DFT results

With r²SCAN+rVV10, we obtain for Cs(C<sub>2</sub>HO<sub>4</sub>)(C<sub>2</sub>H<sub>2</sub>O<sub>4</sub>)·2H<sub>2</sub>O in P-1 a mean Bader basin volume (Cs) of 33.1 Å³, a mean Bader basin volume (H) of 1.5 Å³, a mean Bader basin volume (C) of 4.7 Å³ and a mean Bader basin volume (O) of 16.5 Å³.
Calculations on Ag<sub>3</sub>AuIn in Pnma with DFT (r2SCAN) yield a mean Bader basin volume (Ag) of 17.4 Å³, a mean Bader basin volume (Au) of 20.8 Å³ and a mean Bader basin volume (In) of 18.4 Å³.